Computed values

Within r2SCAN, ordered Li2PtCd0.5Zn0.5 (No. 115) is found to have a states at the Fermi level of 0.26 per eV per atom. Within r2SCAN, Pd5Au6Sn (No. 71) is found to have a states at the Fermi level of 0.36 per eV per atom. Within r2SCAN, Y2Sc3Ga4 (No. 14) is found to have a states at the Fermi level of 0.53 per eV per atom. Within r2SCAN, Co8Au (No. 139) is found to have a states at the Fermi level of 0.64 per eV per atom.